Calculated properties

bcc Mo, Si–vacancy pair moving on the Mo sublattice, path: the lowest for long-range travel by RPBE (remark: a rival form or path lies close; the same calculation in PBEsol missed its lab check) → pressure derivative of the migration barrier, dE_m/dP -0.1 Å³, lowest slope of migration energy vs. tensile biaxial strain in the (110) plane among hop orientations -42 meV/%, highest slope of migration energy vs. tensile biaxial strain in the (110) plane among hop orientations 47 meV/%, lowest (signed) strain coefficient of the migration energy among orientations, under uniaxial tension along [100] -15 meV/%, maximum strain derivative of the migration barrier over orientations, uniaxial stress along [100] (tensile strain positive) 8 meV/%
bare (111) face of platinum, reaction MoCl5 → MoCl4* + Cl* at a full inhibitor layer of 3-hexyne (bound by hexyne → C6H9* + ½ H2; 3.0 per nm²), less one molecule per cell,, 1.67 nm² cell, gas at 10 Pa by transition-state theory on r2SCAN+rVV10 (remark: not checked against measurements; an unconfirmed saddle; the product can fall back, so it assumes a further step that takes 1 s; with estimated vibrations) → log10(net TOF / s⁻¹) at 250 °C, without competing reactions -2.1, log10(net TOF / s⁻¹) at 400 °C, without competing reactions -1.5, log10(net TOF / s⁻¹) at 550 °C, without competing reactions -3.0
amorphous Al₂O₃ with 7.2×10¹⁴ OH/cm², reaction O-H* + MoO2Br2 → O-MoO2Br* + HBr, 1.11 nm² cell, gas at 10 Pa by transition-state theory on r2SCAN+rVV10 (remark: this method missed its lab check on sticking probabilities; includes a surface proton's move; one patch of a glass that a learned potential made; other bonds change too; the slab has a lower form) → log10(net TOF / s⁻¹) at 150 °C, without competing reactions 4.2, log10(net TOF / s⁻¹) at 250 °C, without competing reactions 4.1, log10(net TOF / s⁻¹) at 350 °C, without competing reactions 4.1, log10(net TOF / s⁻¹) at 450 °C, without competing reactions 4.1
isolated neutral In–Sb atom pair, lowest electronic state found, head-on collision, by centre-of-mass energy by scalar-relativistic PBE0 (remark: not checked against measurements) → turning-point distance for a collision energy of 1000 eV 0.728 angstrom, turning-point distance for a collision energy of 3000 eV 0.526 angstrom
bare β-Si3N4(0001), Cl atom (bonded to Si of the surface) of reacted BCl3 (split into BCl2 (on N and Si) and Cl (on Si)), coverage 0.67 per nm² by PBEsol ΔSCF on r2SCAN+rVV10 geometries (remark: its lab check passed, but had no case like this; the surface is metastable, as it has a lower form; other products may be lower) → Cl 2p3/2 XPS peak position on a binding-energy scale zeroed at the adsorbate-free surface's vacuum level and calibrated with one measured line 205.20 eV
TiI₄ on a distorted clean cubic TaN(100) surface, coverage 0.65 per nm², intact by r2SCAN+rVV10 (remark: distant slab atoms move, so it may depend on the cell's size; the thin slab distorts; the surface is metastable, as it has a lower form) → Q_Bader(adsorbate), net -0.80 e, Δφ upon adsorption 0.59 eV
gaseous As(OiPr)3 by PBE0-D3(BJ) → shortest As-O bond in the coordination sphere of the central atom 1.754 angstrom, longest As-O bond length, centre to ligand 1.791 angstrom, IAO charge on the central As 1.23 e, net Bader charge on the As center 1.80 e
a-InGaZnO₄ model prepared by cooling at 270 K/ps, Ga atom (neighbours O at 1.84, 1.85, 1.85 and 1.90 Å; nearest metal Ga at 3.05 Å; 4.12 Å from the defect) at an O vacancy (charge +1; the missing O was bonded to 1 In, 1 Ga and 2 Zn; nearest metals Ga at 1.6 Å, Zn at 2.1 Å, In at 2.3 Å, Zn at 2.7 Å and Ga at 3.4 Å) by HSE06 on r2SCAN geometries (remark: not checked against measurements; a learned potential made the glass; the structure isn't a minimum in HSE06; this method's Ga and In couplings were 30 to 70% too small in two measured radicals; the isotropic part lacks core polarization; this form is never the stable one in HSE06) → isotropic ⁶⁹Ga hyperfine interaction A_iso 58.3 MHz, principal hyperfine parameter A_ii(⁶⁹Ga), smallest by absolute value 53.9 MHz, ⁶⁹Ga hyperfine coupling A_yy (intermediate-magnitude principal value) 54.2 MHz, largest-magnitude ⁶⁹Ga A-tensor principal component 67.0 MHz
amorphous InZnO_x (In/Zn = 1/1), O atom (bonded to 3 In and 1 Zn at 2.14 to 2.41 Å), defect-free, quenched sample 3 by r2SCAN with semicore states (remark: such values missed their lab check; a learned potential made the glass) → C_Q (e²qQ/h) of ¹⁷O 3.85 MHz
SiO₂ (amorphous), reaction Si-O + NH3 → Si-NH2 + H-O of one molecule with one Si-O bond, at one 1.61 Å bond picked as typical, with the attacked Si bonded to 4 O, and the leaving O to 2 Si at an angle of 158° to the bond by PBE0-D3(BJ) on r2SCAN+rVV10 geometries (remark: the same calculation in r2SCAN+rVV10 missed its lab check on reaction energies; a learned potential made the glass) → ΔE_rxn (vs. free molecule + empty glass, negative = favourable) 0.96 eV
ordered In₀.₁₂₅Al₀.₈₇₅N in Cm, #8, C dopant on an In site, an ordered alloy by r2SCAN with HSE06 band edges (remark: a charge may not be stable; such peaks were too low in GaN; this method missed its lab check on levels) → emission maximum assuming radiative hole capture by a center of charge 0 2.57 eV
amorphous 2:1:2 indium-gallium-zinc oxide, O atom (bonded to 3 In and 1 Ga; 3.11 Å from the defect) at an O vacancy (charge 0; the missing O was bonded to 1 In, 1 Ga and 2 Zn; nearest metals Zn at 1.6 Å, Ga at 1.8 Å, Zn at 1.8 Å, In at 2.9 Å and Zn at 3.4 Å) by LAK on r2SCAN geometries (remark: such values missed their lab check; a learned potential made the glass) → C_Q (e²qQ/h) of ¹⁷O 2.43 MHz
amorphous 4:2:3 indium-gallium-zinc oxide, O atom (bonded to 2 In and 2 Zn; 3.04 Å from the defect) at an O vacancy holding one H (charge +1; as H on metal; the missing O was bonded to 3 In and 1 Zn; nearest metals In at 2.1 Å, In at 2.3 Å, Zn at 2.4 Å, In at 2.7 Å and Zn at 3.1 Å) by HSE06 on r2SCAN geometries (remark: such values missed their lab check; a learned potential made the glass) → C_Q (e²qQ/h) of ¹⁷O 2.60 MHz
Ru(0001), with a full layer of H in fcc hollows versus amorphous HfO2 with 6.7 OH per nm², initial uptake of MoO2Cl2 after the inhibitor (dimethylamino)trimethylsilane (100 Pa; a layer with a one-molecule gap in each cell wherever it stays), precursor at 10 Pa by transition-state theory on rev-vdW-DF2//r2SCAN+rVV10 (no better than guessing on published processes) (remark: this method missed its lab check on sticking probabilities; first steps on ideal surfaces, not a film's selectivity; one patch of a glass that a learned potential made; the limits are for a further step that takes 1 s or no time; this approach missed its lab check on selectivity) → lower limit of log10 of the uptake rate on H-covered Ru over that on HfO2 (250 °C) -16.4, upper limit of log10 of the uptake rate on H-covered Ru over that on HfO2 (250 °C) -10.7
AuAl₂ in Fm-3m, #225, V_Au–O complex, O next to 3 Al by r2SCAN+rVV10 on rescaled r2SCAN geometries (remark: not checked against measurements) → E_b of interstitial O to the vacancy (no ZPE, E_b > 0 for attraction) 2.04 eV, vacancy trap binding energy for the oxygen interstitial (attraction positive, r2SCAN ZPVE included) 2.04 eV
elementary step cyclo[CH₂CH₂CH₂CHCH₂CH₂CHCH]* → 1,5-COD* + H* over Ir(111), cod: 1,5-cyclooctadiene by r2SCAN+rVV10//rev-vdW-DF2 (remark: not checked against measurements) → surface reaction energy ΔE, each adsorbate in its own cell -0.11 eV